Calculated properties

When an O atom (bonded to 1 In and 2 Ga; 2.73 Å from the defect) at an O vacancy holding one H (charge -1; as H on metal; the missing O was bonded to 1 In, 2 Ga and 1 Zn; nearest metals Zn at 1.8 Å, Ga at 2.2 Å, Ga at 2.4 Å, In at 2.5 Å and Ga at 2.9 Å) in amorphous InGaZnO4 is calculated with r2SCAN (remark: not checked against measurements; a learned potential made the glass; it may ionize in a larger cell; metals trap two of the electrons, and in HSE06 such forms are almost never as stable as charge +1; includes a lasting rearrangement of the glass; without the cell's charged background, about 0.2 eV higher per unit of positive charge; with the core hole its sign may differ), the initial-state O 1s binding-energy shift (relative to its element's mean in the defect-free film) is 0.24 eV and the initial-state O 1s binding-energy shift (relative to the same atom without the defect) is 0.01 eV.